DFT results

## Ca₄Sr₂Te₅Se (C2/m)
DFT (PBEsol) results
directionally averaged hole effective mass (harmonic mean): 0.326 m₀
Hill-averaged shear modulus G_H: 25.05 GPa
VRH Young's modulus: 62.21 GPa
highest Γ-point phonon frequency of the simulation cell: 207.5 cm-1
energy relative to the composition-weighted average of SrCa₂Te₃ and SrCa₂Se₃ in their Immm forms: 8.673 meV per atom
ν_H: 0.242

## In2B3N5 (I-4m2)
DFT (PBEsol) results
remark: doubtful
directionally averaged hole effective mass (harmonic mean): 0.405 m₀

## ordered In₀.₅Al₀.₂₅Ga₀.₂₅S₀.₅Se₀.₅ (Pm)
r2SCAN+rVV10 results
directionally averaged hole effective mass (harmonic mean): 0.444 m₀

## AgAl₄ScSe₈ (R3m)
r2SCAN meta-GGA results
directionally averaged hole effective mass (harmonic mean): 0.456 m₀
highest Γ-point phonon frequency of the simulation cell: 371.6 cm-1
energy relative to the composition-weighted average of Sc₅AgSe₈ and Al₅AgSe₈ in their F4̄3m forms: 13.66 meV per atom

## Al₄BAs₃Sb₂ (Cm)
r2SCAN meta-GGA results
directionally averaged hole effective mass (harmonic mean): 0.247 m₀

## Cd₄Mg₂SeSTe₄ (C2)
DFT (PBEsol) results
directionally averaged hole effective mass (harmonic mean): 0.451 m₀
highest Γ-point phonon frequency of the simulation cell: 287.4 cm-1
energy relative to the composition-weighted average of MgCd₂SeTe₂ and MgCd₂STe₂ in their C2 forms: -0.267 meV per atom

## AlPSiS (P3m1)
GAM results
directionally averaged hole effective mass (harmonic mean): 0.587 m₀

## NbMnSc₂O₇ (Cm)
HLE17 results
remark: doubtful
directionally averaged hole effective mass (harmonic mean): 4.106 m₀

## ordered FrAuSe₀.₇₅S₀.₂₅ (Imm2)
r2SCAN meta-GGA results
directionally averaged hole effective mass (harmonic mean): 0.869 m₀
highest Γ-point phonon frequency of the simulation cell: 324.1 cm-1
energy relative to the composition-weighted average of FrAuSe and FrAuS in their Cmcm forms: 0.942 meV per atom

## AlAgGeO₄ (I4̄)
r2SCAN meta-GGA results
remark: doubtful
directionally averaged hole effective mass (harmonic mean): 3.687 m₀

## Al₂CdSeTe₃ (P1)
HSE06 hybrid DFT results
remark: doubtful
directionally averaged hole effective mass (harmonic mean): 0.707 m₀

## ordered RbCd₀.₅Zn₀.₅F₃ (Fm3̄m)
DFT (PBEsol) results
remark: doubtful
directionally averaged hole effective mass (harmonic mean): 1.043 m₀

## AgK₂LiO₂ (I4/mmm)
DFT (PBEsol) results
directionally averaged hole effective mass (harmonic mean): 1.927 m₀
Hill-averaged shear modulus G_H: 20.91 GPa
VRH Young's modulus: 53.10 GPa
elastic tensor component C11: 61.97 GPa
elastic tensor component C12: 13.09 GPa

## Pb₃CdS₃Se (Pmmm)
r2SCAN meta-GGA results
remark: doubtful
directionally averaged hole effective mass (harmonic mean): 0.113 m₀

## NiZnO₂ (Pmmm)
r2SCAN meta-GGA results
remark: doubtful
directionally averaged hole effective mass (harmonic mean): 1.050 m₀

## ZnBeI₂Br₂ (C2)
TASK results
directionally averaged hole effective mass (harmonic mean): 1.865 m₀

## ZrSiN₂O (Cc)
r2SCAN meta-GGA results
remark: doubtful
directionally averaged hole effective mass (harmonic mean): 2.024 m₀

## ordered Cs₀.₅Rb₁.₅AuBi (Pm)
r2SCAN meta-GGA results
remark: doubtful
directionally averaged hole effective mass (harmonic mean): 1.522 m₀

## ordered Mg₀.₅Cd₀.₅S₀.₂₅Te₀.₇₅ (Pmm2)
DFT (PBEsol) results
directionally averaged hole effective mass (harmonic mean): 0.537 m₀
Hill-averaged shear modulus G_H: 13.71 GPa
VRH Young's modulus: 37.12 GPa
ν_H: 0.354
isotropic aggregate V_P: 3.621 km s⁻¹

## BeBa₃N₂S (P4/mmm)
LAK results
directionally averaged hole effective mass (harmonic mean): 0.836 m₀

## LiScO2 (I-42d)
r2SCAN meta-GGA results
directionally averaged hole effective mass (harmonic mean): 3.091 m₀

## BeNa₂GeSeS₃ (P1)
r2SCAN meta-GGA results
directionally averaged hole effective mass (harmonic mean): 0.637 m₀
highest Γ-point phonon frequency of the simulation cell: 534.1 cm-1
energy relative to the composition-weighted average of Na₂BeGeSe₄ and Na₂BeGeS₄ in their I4̄ forms: 1.301 meV per atom

## ordered Ga₀.₂Al₀.₈As (I4̄)
r2SCAN meta-GGA results
directionally averaged hole effective mass (harmonic mean): 0.241 m₀

## ordered Sr₀.₅Ca₀.₅PbTe₀.₅Se₀.₅S (Pm)
mBJ results
directionally averaged hole effective mass (harmonic mean): 0.466 m₀